First-principles data

LDA gives FeRu4In5 (P4/mmm, tetragonal) an electronic density of states near the Fermi level (within about 0.2 eV) of 1.129 states/eV per atom, a spin polarization near the Fermi level of -26.80 % and a largest single-site spin moment (m_max) of 1.961 Bohr magnetons.
PBEsol gives Hf3ScBi2 (P-4m2, tetragonal) an electronic density of states near the Fermi level (within about 0.2 eV) of 0.961 states/eV per atom.
r2SCAN predicts that NbZr2C2 (Immm) has an electronic density of states near the Fermi level (within about 0.2 eV) of 0.462 states/eV per atom, a polycrystalline shear modulus in the Voigt-Reuss-Hill approximation of 100.4 GPa, an aggregate Young's modulus Y (VRH) of 254.6 GPa, an isotropic Poisson ratio (VRH) of 0.268, a longitudinal wave speed c_L in a polycrystal of 6.850 km s⁻¹ and a transverse sound velocity v_t of the polycrystalline aggregate of 3.858 km s⁻¹.
PBEsol predicts that Ta3Cu5 (P4/mmm) (+2.4% biaxial strain in the (001) plane, other dimensions held) has an electronic density of states near the Fermi level (within about 0.2 eV) of 0.892 states/eV per atom and an average in-plane normal stress (+ tensile, − compressive) of 8.734 GPa.
r2SCAN+D3(BJ) gives CsGaCl3 (Pm-3m, cubic) (initialized in Pm-3m symmetry) an electronic density of states near the Fermi level (within about 0.2 eV) of 0.166 states/eV per atom.
SOGGA predicts that Ta3Ir4Ti (P4/mmm, tetragonal) has an electronic density of states near the Fermi level (within about 0.2 eV) of 0.715 states/eV per atom.
r2SCAN predicts that GeSi7C2 (R3m, rhombohedral) (-0.5% (11-20) biaxial strain) has an electronic density of states near the Fermi level (within about 0.2 eV) of 0.068 states/eV per atom, a strain energy of 0.729 meV/atom and an average in-plane normal stress (+ tensile, − compressive) of -1.378 GPa.
LDA predicts that LiMnBi (P4/nmm) (remark: not the ground state) has an electronic density of states near the Fermi level (within about 0.2 eV) of 0.800 states/eV per atom, a spin polarization near the Fermi level of -40.92 %, a largest single-site spin moment (m_max) of 3.618 Bohr magnetons, a magnetocrystalline anisotropy per atom (positive favours an easy axis over an easy plane) of 0.354 meV/atom, a volumetric magnetocrystalline anisotropy K_mc (positive for easy axis, negative for easy plane) of 2.479 MJ/m³ and a μ_orb of the most magnetic element of 0.093 Bohr magnetons.
MS1 gives CaCu4In (F-43m) an electronic density of states near the Fermi level (within about 0.2 eV) of 0.458 states/eV per atom.
BLYP predicts that Ni (-0.75% uniaxial deformation along [111]) has an electronic density of states near the Fermi level (within about 0.2 eV) of 1.671 states/eV per atom, an average Fermi velocity of 2.787 10⁵ m/s, a spin polarization near the Fermi level of -80.38 % and a largest single-site spin moment (m_max) of 0.618 Bohr magnetons. As measured, unstrained Ni (fcc, Fm-3m) has an ordered moment of 0.6 μB (for Ni, 0 K, neutron diffraction).
r2SCAN+rVV10 gives V2WMn2 (R-3m, rhombohedral) (remark: doubtful: a missing or small moment may come from starting with too little spin, or none) an electronic density of states near the Fermi level (within about 0.2 eV) of 0.806 states/eV per atom.
HSE06 gives Hf5Os4Co (P4/mmm, tetragonal) (+3% (001) biaxial strain) (remark: doubtful) an electronic density of states near the Fermi level (within about 0.2 eV) of 0.194 states/eV per atom.
PBEsol gives Ir5Co (Cmmm, orthorhombic) an electronic density of states near the Fermi level (within about 0.2 eV) of 1.085 states/eV per atom.
HSE06 gives hexagonal TaSi2 (+1.5% (0001) biaxial strain) an electronic density of states near the Fermi level (within about 0.2 eV) of 0.250 states/eV per atom.
HSE06 predicts that NbW4V5 (P4/mmm) (on the lattice of NbW4Mo5) has an electronic density of states near the Fermi level (within about 0.2 eV) of 0.909 states/eV per atom.
AM05 gives Nb3Mo2Cu2 (R3m) (remark: doubtful: the average over energy may be far from the value at the Fermi level itself, and can even change the other way) an electronic density of states near the Fermi level (within about 0.2 eV) of 1.135 states/eV per atom.